Computed values

ωB97X-D3(BJ) run on formation of Ga(CH2)(CH3)2 and CH4 from Ga(CH3)3 and CH3 via gas-phase abstraction finished: q_Ga (Hirshfeld, product 1) = 0.49 e, length of the newly formed C–H bond in the second product = 1.10 Å, Mayer bond order of the new C-H bond in the second product = 1.00, q_Hirshfeld(C) in product 2 = -0.17 e
ωB97X-D3(BJ) run on gas-phase reaction between Ga(C2H5)3 and atomic H yielding Ga(C2H4)(C2H5)2 and H2 by abstraction finished: q_Ga (Hirshfeld, product 1) = 0.42 e, newly formed H–H bond length in the second product = 0.76 Å, Mayer bond order of the newly formed hydrogen–hydrogen bond in the second product = 1.00